DFT results

cubic Nb6IrGa (space group Pm-3) / r2SCAN / enthalpy of formation -0.4 eV atom⁻¹
tetragonal RbCu4Se3 (space group P4/mmm) / r2SCAN+rVV10 / atomic volume 20 Å³/atom
triclinic Ba15MnSn8Te24 (space group P1) / HSEsol / atomic volume 39 Å³/atom
orthorhombic YTa2N4 (space group Cmcm) / r2SCAN / γ (most stable face and termination, N-rich limit) 1.44 J m⁻²
BaSrHf2O6 (space group Fm-3m), (211) surface / the study of adsorption in HSE06 (starting from r2SCAN's structures) / energy of fluorine adsorption with the Heyd–Scuseria–Ernzerhof (HSE06) functional -0.08 eV
InAl3P4 (space group P-43m) / r2SCAN / net magnetization 0.0 μB/atom
SbAsSe3 (space group Pnma), Br on Se's site / a hydrogen-like model (on r2SCAN+rVV10's band mass) (remark: a hydrogen-like estimate) / deepest defect transition level measured from the nearer of the VBM and CBM (HSE06) 0.00 eV / E_C − E_D for Br (HSE06) 0.00 eV
L12 Zr3Al / r2SCAN+rVV10 / shear modulus 60 GPa / Young's modulus of elasticity 152 GPa [experimental value: Young's modulus 135 GPa (L1_2)]
geikielite (MgTiO3) / r2SCAN / elongation of the Wulff shape 1 / flatness of the crystal's equilibrium form 1.29 / Wulff area ratio A_{hkl}/A_total for the dominant form 36 % / weighted surface energy of the Wulff shape 1.28 J m⁻² / formation energy E_f of 5 nm NPs -3.156 eV atom⁻¹ / sphericity of the Wulff shape 0.93
tetragonal LaBiOS2 / vdW-DF3-opt2 / net magnetization 0.0 μB/atom
rhombohedral Rh4Ga3Si (space group R3) / r2SCAN, from the Fermi surface / mean plasma energy ħω_p 3.83 eV
Cu3In2GaSe6 (space group C2), Pd on Cu's site / the study of a defect (r2SCAN, against HSE06's band edges) / defect formation energy E_f (E_F at midgap, most favorable chemical potentials) 1.02 eV